Simulation summary

crystal, space group, method, remark, result
InMnSi, No. 62, r2SCAN+rVV10, doubtful, hole mass (harmonic mean over directions) 3.428 m_e
PbHg2ZnTe4, P-4m2, LDA, doubtful: it includes the strain energy of another functional's geometry, energy of formation -0.1 eV per atom